Simulation summary

Crystal & Symmetry & System & Method & Remark & Result \\
\hline
Au$_{2}$Pb$_{5}$ & R-3m, #166 & at 1 gigapascals & HISS+SOC & - & density of states N(E) averaged over approximately E$_{F}$ ± 0.2 eV 0.363 states/eV per atom \\
Pd$_{3}$Cu$_{3}$Au$_{2}$ & Cmmm, #65 & +1% (001) biaxial strain & DFT-HSE06 & - & density of states N(E) averaged over approximately E$_{F}$ ± 0.2 eV 0.239 states/eV per atom \\
CuZr$_{2}$Sb$_{3}$ & P-4m2, #115 & +1% (001) biaxial strain & DFT-PBEsol & - & density of states N(E) averaged over approximately E$_{F}$ ± 0.2 eV 0.573 states/eV per atom; E$_{strained}$ − E$_{unstrained}$ 2.021 meV atom⁻¹; mean biaxial stress (tension positive) 1.639 GPa \\
Cr7Ge & Pm-3 & - & HISS & - & density of states N(E) averaged over approximately E$_{F}$ ± 0.2 eV 0.460 states/eV per atom \\
Ca$_{3}$CuN$_{2}$O & P4/mmm, #123 & uniaxial strain ε = +3% along [001] & DFT (LDA) & - & density of states N(E) averaged over approximately E$_{F}$ ± 0.2 eV 0.497 states/eV per atom; E$_{strained}$ − E$_{unstrained}$ 8.858 meV atom⁻¹; axial stress under uniaxial loading (tensile positive) 6.338 GPa \\
B2 CoGa & Pm-3m, #221 & uniaxial strain ε = +3.6% along [001] & r²SCAN-L & doubtful: the average over energy may be far from the value at the Fermi level itself, and can even change the other way & density of states N(E) averaged over approximately E$_{F}$ ± 0.2 eV 0.557 states/eV per atom \\
rock-salt VN & Fm-3m & at 4 GPa & GW (G0W0@PBEsol) & - & density of states N(E) averaged over approximately E$_{F}$ ± 0.2 eV 0.839 states/eV per atom; average electron speed at the Fermi level 4.393 10⁵ m/s \\
Cu3Au-type Ni$_{3}$In & - & - & TPSS & - & density of states N(E) averaged over approximately E$_{F}$ ± 0.2 eV 0.873 states/eV per atom; average electron speed at the Fermi level 2.585 10⁵ m/s; spin polarization P close to the Fermi level -58.85 %; largest local magnetic moment (spin contribution) 0.280 μB \\